DFT results

CaAg2(SeO3)2 (space group C2/m); DFT (r2SCAN); m$_{e}$* (21° from c*): 0.43 m_e; electron effective mass m$_{e}$* along the b direction: 1.1 m_e; conduction-band effective mass at 7° from [10$\bar{1}$]: 1.2 m_e
NiAlTeO$_{6}$ (space group P4$_{2}$nm); r²SCAN+U; ab-plane effective electron mass: 11 m_e; effective electron mass in the c direction: 1.7 m_e